Calculated properties

## Ni (Fm-3m)
r2SCAN results
total magnetic moment per atom: 0.7 μ_B/atom
experiment: saturation moment per atom = 0.6 μB (fcc)

## TaVO4 (I-4m2, no. 119)
PBEsol results
total magnetic moment per atom: 0.3 μ_B/atom

## CrCo2Al (Fm-3m), (110) surface, 4.0 Å film
WC results
total magnetic moment per atom: 0.0 μ_B/atom

## Sn3Ce, (111)-oriented slab, around 8 angstroms thick, outermost cerium swapped out for lanthanum
PBEsol results
total magnetic moment per atom: 0.1 μ_B/atom

## VSe2 (P-3m1, no. 164), nanosheet, 2 monolayers
PBE+D3(BJ) results
remark: not the ground state
total magnetic moment per atom: 0.1 μ_B/atom

## cubic CoSe2 (Pa-3), (001) surface, 5.8 Å film
PBE results
total magnetic moment per atom: 0.3 μ_B/atom

## MnNi2Pd3Ge3 (Amm2)
r2SCAN results
total magnetic moment per atom: 0.5 μ_B/atom

## CrPbO4 (Cmmm, no. 65), (010) surface plane, 6.7 Å slab
PBEsol results
total magnetic moment per atom: 0.3 μ_B/atom

## VCl3 (R-3)
revPBE results
total magnetic moment per atom: 0.5 μ_B/atom

## VZrHfSe6, nanosheet
MS2 results
total magnetic moment per atom: 0.1 μ_B/atom

## NiVSi (F-43m, no. 216), (110) surface plane, 7.8 Å slab
PBE results
total magnetic moment per atom: 0.0 μ_B/atom

## Cr2HfZr3N6 (P-62m, no. 189)
PBEsol results
total magnetic moment per atom: 0.2 μ_B/atom